## TiVMn (No. 74)
LDA (VWN) results
mean density of states in a window of roughly ±0.2 eV centred on EF: 0.641 states/eV per atom

## Hg2AsF (No. 160), at 10 gigapascals
DFT-PBEsol results
mean density of states in a window of roughly ±0.2 eV centred on EF: 0.263 states/eV per atom
mean magnitude of the group velocity on the Fermi surface: 6.491 10⁵ m/s